optB88-vdW//r2SCAN+rVV10 run on Cu2O(100) with 5.6 bridging OH per nm² (a model of copper's native oxide), carrying the product of Mo(cht)(CO)3 → Mo(cht)(CO)2* + CO, reaction Mo(cht)(CO)2* + H2 → MoH(CO)2(cht·H)*, 1.43 nm² cell (remark: not checked against measurements; the reference surface relaxed to a lower form) finished: activation barrier from the adsorbed state = 1.25 eV, E_TS − E(separated reactants) = 1.13 eV, ΔE_rxn (separated reactants → adsorbed products) = 0.57 eV
r2SCAN+rVV10 run on β-Si3N4(0001) with 6.0 Cl and 6.0 NH per nm², reaction Cl* + RuO4 → RuO4Cl* (bound by one of its O in the place of that Cl), 1.50 nm² cell (remark: this method missed its lab check on barriers; a lower path may exist) finished: activation barrier from the adsorbed state = 1.77 eV, E_TS − E(separated reactants) = 1.49 eV
optB88-vdW//r2SCAN+rVV10 run on bare Ru(0001), reaction C2H5S2* → C2H4 + HS* + S* at a full inhibitor layer of 1,2-ethanedithiol (bound by ethanedithiol → C2H5S2* + ½ H2; 3.2 per nm²), 1.57 nm² cell (remark: r2SCAN+rVV10 missed its lab check on layers' densities and losses) finished: energy barrier = 0.11 eV
r2SCAN+rVV10 run on OCH3-covered SiO2(101) in the α-cristobalite phase with an areal density of 4.9 OCH3/nm², reaction Ru(tmm)(CO)3 → Ru(tmm)(CO)2* + CO (Ru(tmm)(CO)3 = tricarbonyl(trimethylenemethane)ruthenium), 1.63 nm² surface unit cell (remark: this method missed its lab check on barriers) finished: activation barrier from the adsorbed state = 1.80 eV, E_TS − E(separated reactants) = 1.28 eV
optB88-vdW//r2SCAN+rVV10 run on bare W(110) surface, reaction C2F3O* + H2O → C2HF3O + OH* at a full inhibitor layer of CF3COOH (bound by CF3COOH → C2OF3* + O* + ½ H2; 3.4 per nm²), 1.48 nm² surface unit cell (remark: r2SCAN+rVV10 missed its lab check on layers' densities and losses) finished: activation barrier from the adsorbed state = 0.87 eV, E_TS − E(separated reactants) = 0.04 eV, ΔE_rxn (separated reactants → adsorbed products) = -0.58 eV, energy of the separated products relative to the separated reactants = 0.63 eV, overall reaction energy, separated reactants to separated products (annealed surface) = 0.52 eV, desorption energy of the gaseous by-product = 1.22 eV
HSE06-D3(BJ)//r2SCAN+rVV10 run on amorphous MoO3 with 4.1 OH per nm² (a model of molybdenum's native oxide), reaction MoCl5 → MoCl4* + Cl* at a full inhibitor layer of bis(dimethylamino)dimethylsilane (bound by SiMe2(NMe2)2 + H* → SiC4H12N* + C2H7N; 2.0 per nm²), 1.46 nm² cell (remark: not checked against measurements; a structure isn't fully relaxed; an unconfirmed saddle; its electronic state is in doubt; one patch of a glass that a learned potential made) finished: activation barrier from the adsorbed state = 0.39 eV
HSE06-D3(BJ)//r2SCAN+rVV10 run on amorphous Al2O3 surface with an OH density of 7.2 nm⁻², reaction [C6H5N]H* + MoO2(acac)2 → [C6H5N]MoO2(acac)* + Hacac (MoO2(acac)2 = bis(acetylacetonato)dioxomolybdenum) at a full inhibitor layer of aniline (bound by aniline + OH* → C6H6N* + H2O; 4.5 per nm²), 1.11 nm² surface unit cell (remark: not checked against measurements; crowded by its periodic images; from a constrained structure, not a true saddle; one patch of a glass that a learned potential made; the slab has a lower form) finished: activation barrier from the adsorbed state = 4.80 eV
r2SCAN+rVV10 run on OH-terminated wz-CoO(0001), 5.7 bridge-bonded OH per nm², a model for cobalt's native oxide, reaction C6H11O* + H2 → C6H12O + H* at a full inhibitor layer of 3-hexyne (bound by hexyne + H* → C6H11*; 2.8 per nm²), 1.40 nm² surface unit cell (remark: this method missed its lab check on layers' densities and losses) finished: activation barrier from the adsorbed state = 0.93 eV, E_TS − E(separated reactants) = 0.90 eV, ΔE_rxn (separated reactants → adsorbed products) = 0.87 eV, energy of the separated products relative to the separated reactants = 1.87 eV, overall reaction energy, separated reactants to separated products (annealed surface) = 1.58 eV, desorption energy of the gaseous by-product = 1.00 eV